First-principles data

Compound	Symmetry	Method	Wavenumber of the highest-lying longitudinal polar phonon [cm⁻¹]
InSbSe	Cm	r2SCAN and r2SCAN+rVV10	221